DFT results

Compound & Space group & Theory & Result \\
\hline
orthorhombic Sr₂NiPdO₅ & Cmc2₁, orthorhombic & r2SCAN+U & largest spin magnetic moment in an atom-centered sphere 1.60 Bohr magnetons; total energy of the lowest non-AM ordering minus that of the lowest AM ordering -14 meV per magnetic atom \\
tetragonal BaLaCo₄As₄ & P4/mmm, tetragonal & r2SCAN & largest spin magnetic moment in an atom-centered sphere 0.99 Bohr magnetons; total energy of the lowest non-AM ordering minus that of the lowest AM ordering -156 meV per magnetic atom \\
orthorhombic LaCo₂CmO₆ & Pmc2₁, orthorhombic & r2SCAN+U & largest spin magnetic moment in an atom-centered sphere 6.41 Bohr magnetons \\
triclinic CaAgF₆ & P-1, triclinic & r2SCAN & largest spin magnetic moment in an atom-centered sphere 0.35 Bohr magnetons \\
Y2Fe2CP2 & C2/m & r2SCAN & largest spin magnetic moment in an atom-centered sphere 1.60 Bohr magnetons \\
cubic Y₆MnS₈ & Fm-3m, cubic & r2SCAN & largest spin magnetic moment in an atom-centered sphere 4.38 Bohr magnetons \\
orthorhombic Mo₂CoRh & Pmmm, orthorhombic & r2SCAN & largest spin magnetic moment in an atom-centered sphere 1.41 Bohr magnetons \\
tetragonal YZr₂Ti₂ & P4/mbm, tetragonal & r2SCAN & largest spin magnetic moment in an atom-centered sphere 0.46 Bohr magnetons; average spin splitting in the highest 1 eV of occupied states 0.029 eV; mean spin-splitting energy over the first 1 eV of the unoccupied bands 0.031 eV; largest transport spin polarization 8 % \\
cubic Fe₂MnSi & Fm-3m, cubic & r2SCAN & largest spin magnetic moment in an atom-centered sphere 2.76 Bohr magnetons \\
tetragonal MoMn₂GeN & P4/mbm, tetragonal & r2SCAN & largest spin magnetic moment in an atom-centered sphere 2.82 Bohr magnetons; total energy of the lowest non-AM ordering minus that of the lowest AM ordering -13 meV per magnetic atom \\
tetragonal MnRuPdSn & I-4m2, tetragonal & r2SCAN & largest spin magnetic moment in an atom-centered sphere 3.99 Bohr magnetons \\
tetragonal Ac₂CuO₄ & I4/mmm, tetragonal & r2SCAN+U & largest spin magnetic moment in an atom-centered sphere 0.60 Bohr magnetons \\